Computed values

Crystal, Symmetry, Case, Method, Remark, Result
PtRhMo, I4mm, "(110) slab, slab thickness = 9.7 Å", BEEF-vdW, -, computed band-gap energy 0.0 eV
dinickel boride, I4/mcm, "Sb-for-Ni substitution, substitution level 1/16", r2SCAN, -, lattice parameter along the a axis 5.014 Å; cell parameter along the c axis 4.286 Å; mean dopant–neighbour distance over the 15 closest atoms 2.559 Å; relative change in mean atomic volume 5.303 %
Ga7InTe3Se5, P3m1, "neutral vacant Te site (site 3 of 3), 48-site supercell, all Δμ = 0 relative to the elemental phases", PBEsol+D3(BJ), doubtful: it includes the strain energy of another functional's geometry, E_form 0.8 eV
Ta5Ti5Si6, Amm2, "neutral vacant Ta site (next to 5 Si, 6 Ta and 4 Ti), supercell of 32 atoms", r2SCAN+SOC, -, "near-Fermi-level density of states (DOS, window half-width ≈ 0.4 eV) 0.624 states/eV per atom"
TaIr, Pmma, "Pt substituting for Ir (site 2 of 2), 1 in 12", PBEsol, -, ΔE_sub -0.2 eV
Mg2YAs2, -, "(11-20) film, about 11 Å thick (on the ordered crystal's own axes), with In for the outermost Mg", HSE06, -, "near-Fermi-level density of states (DOS, window half-width ≈ 0.2 eV) 0.264 states/eV per atom"
TaTiCrC3, Cm, "neutral vacant Ta site (site 2 of 2), supercell of 24 atoms", HSE06, -, "near-Fermi-level density of states (DOS, window half-width ≈ 0.4 eV) 0.230 states/eV per atom; spin polarisation in the vicinity of the Fermi level -14.02 %; total spin moment ms of the cell 0.113 μB; maximum local spin moment 1.812 μB"
Al12Si, Im-3, "(001) surface, 11.4 Å film", PBEsol, -, WF 4.1 eV
InLi3Ru8Nb4, Pm-3m, -, PET-MAD-S 1.6 (machine-learned potential), -, heat of formation -0.3 eV/atom
YInGaN3, P21, -, HSE06, -, computed band-gap energy 2.8 eV
AlZnPdTi, F-43m, -, r2SCAN+SOC, -, heat of formation -0.5 eV/atom
Cd2ZnMg2O5, Cm, -, HSEsol, -, computed band-gap energy 2.3 eV
Sn6CGe5, P1, "P substituting for Ge (site 5 of 5), 1 in 10", PBEsol, -, lattice parameter along the a axis 4.182 Å; unit-cell parameter b 7.293 Å; cell parameter along the c axis 11.17 Å; mean dopant–neighbour distance over the 4 closest atoms 2.591 Å; relative change in mean atomic volume -0.167 %
CuFrF3, I4/mcm, -, PET-MAD-S 1.6 (machine-learned potential), -, heat of formation -2.3 eV/atom
Ga3In3Se5Te, P3m1, "neutral vacant Ga site (site 1 of 3), 48-site supercell, all Δμ = 0 relative to the elemental phases", LDA, doubtful: it includes the strain energy of another functional's geometry, E_form 2.0 eV
Zn4SeS2Te, I-4, -, Stillinger-Weber (force field), -, mean atomic volume 23 Å3/atom
InAg5, R32, -, OFR2, doubtful: it includes the strain energy of another functional's geometry, heat of formation 0.0 eV/atom
SrIn5, P6/mmm, "(10-10) surface, 4.5 Å film", PET-OMAD-S (machine-learned potential), -, E_surf 0.6 J/m²
Cu4SiGeS6, P1, -, HSE06, -, computed band-gap energy 1.8 eV
CdMgTe2, Pmc2_1, "(110) slab, slab thickness = 4.0 Å", r2SCAN+D4, -, E_surf 0.3 J/m²
Pb2CdSnTe4, R3m, -, r2SCAN, -, computed minimum direct energy gap 0.854 eV
LaRu2GeP, I4mm, "(100) surface, 6.2 Å film", SG4, -, "near-Fermi-level density of states (DOS, window half-width ≈ 0.2 eV) 0.833 states/eV per atom"
β-cobalt aluminide, -, -, v2-sregTM, -, "near-Fermi-level density of states (DOS, window half-width ≈ 0.4 eV) 0.480 states/eV per atom"
TiZrSi2Se2, P4mm, "neutral vacant Zr site, 48-site supercell, all Δμ = 0 relative to the elemental phases", PBEsol, -, E_form 4.6 eV
Ir5Ta4Hf, P4/mmm, -, HSEsol, -, computed band-gap energy 0.0 eV
BiCoLa3, I4/mcm, "(100) slab, slab thickness = 11.2 Å", PBEsol, -, WF 2.3 eV
GaNi2O4, I4_1/amd, "Co-for-Ni substitution, substitution level 1/8", HSE06, -, total spin moment ms of the cell 11 μB; maximum local spin moment 1.541 μB
SnAg2Ba5, Fmmm, "Pd-for-Ag substitution, substitution level 1/8", PBEsol, -, "near-Fermi-level density of states (DOS, window half-width ≈ 0.4 eV) 0.915 states/eV per atom"
CdVI4, -, freestanding sheet, PBEsol, -, maximum local spin moment 2.668 μB
Rb4K2AsBi, P3m1, -, MACE-MPA-0 (machine-learned potential), -, incompressibility 10 GPa
Sn2In6AgAu7, Pmm2, -, HSEsol, -, "near-Fermi-level density of states (DOS, window half-width ≈ 0.4 eV) 0.288 states/eV per atom"
CuNiSc, Cmcm, "(100) slab, slab thickness = 3.9 Å", HSEsol, -, "near-Fermi-level density of states (DOS, window half-width ≈ 0.2 eV) 0.495 states/eV per atom"